Computed values

formula & system & method & remark & core-level Al 2p3/2 binding-energy shift (relative to the substrate's own line) [eV] \\
\hline
OH-terminated amorphous Al$_2$O$_3$ (7.2 OH nm⁻²) & surface Al atom (bonded to 5 O, and to O of the adsorbate; 1.9 Å below the adsorbate-free surface's top heavy atom) beside intact adsorbed SiMe3(OMe), at a coverage of 0.90/nm² & PBEsol ΔSCF on r2SCAN+rVV10 geometries & its lab check passed, but had no case like this; one small patch, and a learned potential made the glass; the surface is metastable, as it has a lower form & 0.70 \\